First-principles data

cleavage of the Si–Si bond in the Si cluster model Si(SiH3)F2-SiH3 by aqueous F⁻, extra explicit waters: 3, etchant: 1 M, mechanism: associative by ωB97M-V/SMD//B3LYP-D4 (remark: this method missed its lab check) => electronic energy of the reactant complex relative to the separated reactants -36.8 kJ/mol, electronic energy of the first intermediate relative to the separated reactants (adduct) -80.2 kJ/mol, electronic energy of the second intermediate relative to the separated reactants (with the bond broken and a new group on the center) -20.9 kJ/mol, electronic energy of the third transition state relative to the separated reactants (Si-O forms and H transfer) -17.9 kJ/mol, electronic energy of the product complex relative to the separated reactants -197.5 kJ/mol
AlCl3 adsorbed on hydroxylated wurtzite ZnO(10-10), with 3.0 terminal OH, 3.0 bridging OH and 3.0 H2O per nm², coverage 0.75 per nm², intact by r2SCAN+rVV10 (remark: a bond of the surface opens) => shortest bond from adsorbate Cl to surface Zn 2.58 Å, shortest bond from adsorbate Al to surface O 1.84 Å, shortest hydrogen bond (O-H···Cl, from the surface's H to the acceptor) 2.22 Å, largest change in Al-Cl bond length on adsorption 0.250 Å
nickel disilicide (Fm-3m), 1/2[1-10](111) slip, interplanar spacing at the slip plane 1.58 Å, 2% biaxial tensile strain in the slip plane by r²SCAN => slip vector length 3.885 Å
bare (010) face of alpha-phase MoO3, ligand transfer O* + Hacnac → O-H* + acnac* (acnac = 4-iminopent-2-en-2-olate), which hands acnac to a top Mo atom (originally bonded to 6 O), 1.29 nm² slab cell by r2SCAN+rVV10 (remark: not checked against measurements; its electronic state is in doubt; the slab may be too thin) => adsorption energy before reaction (negative if bound) -0.62 eV
In-doped monoclinic ZrO2 (P21/c) with In on 6.25% of cation sites and charge-compensating vacancies on 1.56% of O sites, fully relaxed Zr30In2O63 supercell, one special quasi-random structure by HSE (remark: not checked against measurements) => mean optical permittivity 4.46
wurtzite gallium(III) nitride, Ga on the N site (GaN), net spin moment: 0 μB for charge +4, 1 μB for charge +3 by DD-r2SCAN (remark: one charge is never the lowest (negative U)) => mass-weighted displacement ΔQ between the charge states (+4/+3) 2.66 amu^½ Å, largest displacement of an atom between the charge states (+4/+3) 0.18 Å
α-aluminum oxide, vacancy on the Al sublattice (VAl), charge +2, spin 3/2, about C1 symmetry, nucleus: O with 4 Al at 1.86 to 1.98 Å, 2.3 Å from the atom with the most spin by HSE (remark: a lower, rearranged state exists; the state is in doubt) => isotropic ¹⁷O hyperfine coupling a -9.24 MHz, axial ¹⁷O hyperfine coupling b (A∥ = a + 2b) -7.25 MHz, quadrupole coupling eQVzz/h of ¹⁷O 3.03 MHz, field-gradient asymmetry η 0.65, net spin on the atom (in its Voronoi cell) 0.123 electrons, net s spin on the atom (in its PAW sphere) 0.004 electrons
monoclinic (P21/c) HfO2 with Al on 6.25% of the cation sites and compensating vacancies on 1.56% of the O sites, clamped to the polar phase's (111) plane at +2% biaxial strain, in its own lowest orientation, one quasi-random Hf30Al2O63 cell by r²SCAN (remark: not checked against measurements) => mean static permittivity (at fixed strain) 20.1, static permittivity normal to the film (at fixed strain, with its long axis at about 55° to the film's normal, its twofold axis at about 55° to the film's normal and the normal within its obtuse angle) 18.6, mean optical permittivity 4.58, lowest principal static permittivity (at fixed strain) 15.9, middle principal static permittivity (at fixed strain) 19.4, highest principal static permittivity (at fixed strain) 25.1
second transition state in the aqueous oxidation of the Si-P bond of SiH2(OH)-PH2 (a cluster model of phosphorus-doped silicon) by HO2⁻, 3 further explicit waters, etchant at 1 mol/L, multistep oxidation; at this point: P-O forms, Si-P breaks, O-O breaks and H transfer by B3LYP-D4/C-PCM => Si-P distance (bond to the leaving group) 2.502 Å, magnitude of the imaginary frequency 436 cm-1
short-circuited capacitor of tetragonal P42/nmc Hf0.5Zr0.5O2(100) with Ti-terminated TiN(111) electrodes, 8 cation planes thick, ordered alloy, clamped to the polar phase's lattice, pseudocubic indices, fourfold axis in the plane along the polar phase's long axis, rock-salt TiN strained to fit the film, abrupt single-domain model, at the narrower of its two interfaces by r2SCAN+rVV10 (remark: not checked against measurements) => areal density of contacts from the film's O to the electrode's Ti 22.7 per nm², shortest length of contacts from the film's O to the electrode's Ti 2.08 Å, mean length of contacts from the film's O to the electrode's Ti 2.19 Å, areal density of contacts from the film's Zr to the electrode's Ti 13.9 per nm², shortest length of contacts from the film's Zr to the electrode's Ti 2.88 Å, mean length of contacts from the film's Zr to the electrode's Ti 3.37 Å
tantalum metal (Im-3m), In solute–vacancy exchange jump into a neighboring Ta site, hop length 2.86 Å, hop vector (0.5, 0.5, 0.5) in units of the lattice vectors a, b, c by LAK + a wind-force scattering model (remark: the same calculation in r2SCAN missed its lab check; its sign is often wrong in transition metals) => electron-wind coefficient K, the wind's effective charge times the resistivity (negative if pushed along the electron flow) (current along the jump) 62 μΩ cm
gas-phase dissociative electron attachment e⁻ + MoCpCl(CO) → MoCl(CO)⁻ + Cp by PBE0-D3(BJ)//ωB97X-D3(BJ) (remark: not checked against measurements) => thermochemical threshold energy at 0 K 2.28 eV
Σ11 (441)/(-2-25)[1-10] asymmetric tilt grain boundary in CsCl-type IrAl by r²SCAN => shortest Al-Al distance 2.83 Å, shortest Al-Ir distance 2.34 Å, shortest Ir-Ir distance 2.56 Å
dissociative electron attachment to gas-phase WOCl4(C2H4) producing WOCl4⁻ and C2H4 by r2SCAN-D4//ωB97X-D3(BJ) (remark: not checked against measurements) => thermochemical threshold energy at 0 K -3.13 eV
gaseous propionic acid (EtCOOH), C atom (bonded to 2 O and C), free molecule by RPBE ΔSCF on r2SCAN+rVV10 geometries => core-level C 1s binding energy (from the vacuum level, calibrated to one measured line) 294.68 eV, core-level C 1s binding-energy shift (relative to C bonded to 4 H in gaseous CH4) 3.83 eV
MoI2* → MoI* + I* on the Mo/N-terminated β-Mo2N(001) surface by RPBE//rev-vdW-DF2 (remark: this method puts whole depositions too far uphill; the program warned about an electronic state) => reaction energy (each species adsorbed separately) 0.07 eV
[Ru(C3H6NO2)(H2O)4]2+ in water, octahedral, doublet, ligand bound by 1 amine N and 1 carboxyl O; ligand, in any protonation state: L-alaninate by ωB97M-V/SMD//B3LYP-D4 with 12 explicit outer waters => total intrinsic atomic orbital charge on the outer waters 0.61 e
the gas-phase dissociation ZrCp2Me2⁺ → ZrCp2Me⁺ + CH3 by ωB97M-V//ωB97X-D3(BJ) (remark: not checked against measurements) => dissociation energy at 0 K 0.65 eV
4H-silicon carbide (P63mc), Sb-on-C substitution (SbC), 4H polytype, C(h) site, neutral charge state, 1 unpaired electron, defect concentration 1×10²⁰ cm⁻³ by PBEsol (partly with r2SCAN force constants) + T-matrix and Boltzmann transport (remark: the same calculation in r2SCAN missed its lab check; leaves out scattering by the defect's spin or reorientation; from a small supercell, whose images affect the defect strongly; sensitive to a small gap between the defect's levels) => mean phonon-defect scattering rate (2 THz) 90 ns⁻¹, mean phonon-defect scattering rate (3 THz) 93 ns⁻¹, mean phonon-defect scattering rate (4 THz) 290 ns⁻¹, mean phonon-defect scattering rate (6 THz) 49 ns⁻¹, mean phonon-defect scattering rate (8 THz) 110 ns⁻¹, mean phonon-defect scattering rate (12 THz) 120 ns⁻¹
fcc iridium (Fm-3m), Al on a lattice site (AlIr) by r²SCAN (remark: the same calculation in PBEsol missed its lab check) => isotropic principal value of the elastic dipole (positive if it expands the crystal) -1.5 eV
sinoite (disilicon dinitride oxide), Sn-on-Si substitution (SnSi), net spin moment: 0 μB for charge 0, 1 μB for charge -1 by r²SCAN (remark: one charge is never the lowest (negative U); such values missed their lab check) => emission width at 0 K (hole capture at charge -1) 0.59 eV
ordered Hf0.5Zr0.5O2 (Pc), Mg diffusing interstitially, an ordered alloy, path: the lowest for long-range travel along one line, charge +2 by r²SCAN (remark: a rival form or path lies close; it may have changed its form; not checked against measurements) => migration barrier at -2% biaxial strain in the (001) plane 2.343 eV
m-HfO2 (011) slab in vacuum (P21/c, 3 cation layers), nothing adsorbed on either face by r2SCAN+rVV10 (remark: the same calculation in HSE06 missed its lab check; the k-mesh can miss a band edge) => ionisation energy (from the bulk band edge, face with the higher vacuum level) 7.20 eV, ionisation energy (from the bulk band edge, face with the lower vacuum level) 6.55 eV
diamond cubic silicon (Fd-3m), Si vacancy, q = +2, no scattering by free electrons or holes by PBEsol (partly with r2SCAN force constants) + T-matrix and Boltzmann transport (remark: the same calculation in r2SCAN missed its lab check on dopants that give free carriers; the change in the bonds probably reaches beyond the atoms calculated; from a small supercell, whose images affect the defect strongly; a lower structure may have been missed; this charge state may not be the stable one; rough, as an atom is too loosely held to be harmonic; sensitive to a small gap between the defect's levels) => lattice thermal conductivity at 300 K (1e17 defects/cm³) 129 W/(m K), lattice thermal conductivity at 300 K (1e18 defects/cm³) 117 W/(m K), lattice thermal conductivity at 300 K (1e19 defects/cm³) 84.4 W/(m K), lattice thermal conductivity at 300 K (1e20 defects/cm³) 37.8 W/(m K)